r²SCAN+rVV10 gives Be-Si co-doped wurtzite GaN with 4.17% Be and 4.17% Si on the cation sites (stress-free, one quasi-random Ga44Be2Si2N48 cell) a mean Z*_⊥(N), perpendicular to c of -2.62 e and a mean transverse (Born) effective charge Z*_T of N for displacement and polarization along c of -2.75 e.